Simulation summary

KBa<sub>3</sub>CdAsS<sub>3</sub> in R3m, rhombohedral
functional: r²SCAN
formation energy: -1.74 eV/atom